Simulation summary

Mg₃TiPt₁₂ [No. 123] by r²SCAN -> volume 15 Å³/atom
YbPtGe [No. 62] by r²SCAN -> volume 19 Å³/atom